Simulation summary

r2SCAN with HSE06 band edges gives the H interstitial in calcium carbide (CaC<sub>2</sub>) in I4/mmm a (0/+) donor level above the valence band of 2.54 eV and a (0/+) donor level below the conduction band of 0.07 eV.